Computed values

Formula, Symmetry, Theory, Permittivity at 633 nm (ε1), Permittivity at 633 nm (ε2)
TaRh2Cu, Fm-3m, DFT (r2SCAN), 5.1, 12
orthorhombic Sc3Hf, "Imm2, orthorhombic", DFT (r2SCAN), 3.5, 22
cubic CaPdAgIn, "F-43m, cubic", DFT (r2SCAN), -14, 5.2
tetragonal Ba4AgZn, "P4/mmm, tetragonal", r2SCAN+rVV10, -4.3, 8.5
La4MgZn2Al, R-3m, DFT (r2SCAN), -3.8, 23
monoclinic Ti2PdGe2, "C2/m, monoclinic", DFT (r2SCAN), 1.1, 19
tetragonal Sr2MgAg4Al3, "P-4m2, tetragonal", DFT (r2SCAN), -14, 11
monoclinic SrMg3In2, "C2/m, monoclinic", DFT (r2SCAN), -5.1, 23
rhombohedral LaCo3Si7, "R-3c, rhombohedral", DFT (r2SCAN), 17, 22
monoclinic Sc2TiNbN4, "P2/m, monoclinic", DFT (r2SCAN), -6.7, 5.3
Zn4Ga7Al, P-3m1, DFT (r2SCAN), -28, 32
tetragonal Sc2Rh4InGa, "P4/mmm, tetragonal", DFT (r2SCAN), -2.7, 17
orthorhombic Cu7Ag, "Pmmm, orthorhombic", DFT (r2SCAN), -11, 7.6
trigonal Hf4In2CN, "P-3m1, trigonal", DFT (r2SCAN), 3.8, 19
CaScMg6, P-6m2, DFT (r2SCAN), -10, 12
trigonal LiCaPt2Si2, "P-3m1, trigonal", DFT (r2SCAN), -9.7, 11
monoclinic PdAu4In, "C2/m, monoclinic", DFT (r2SCAN), -9.9, 12
orthorhombic MoCoB3, "Cmcm, orthorhombic", DFT (r2SCAN), -0.16, 27
hexagonal Zn5Ga, "P-62m, hexagonal", DFT (r2SCAN), -19, 59
SrLa4Au5, P4/mmm, DFT (r2SCAN), -6.9, 16
hexagonal HfCuAl, "P-62m, hexagonal", DFT (r2SCAN), 2.9, 22
HfNiP, P63/mmc, DFT (r2SCAN), 6.4, 14
PtRh5Te8, F-43m, DFT (r2SCAN), 3.5, 21
hexagonal Y3CuAl5, "P-62m, hexagonal", DFT (r2SCAN), 2.5, 26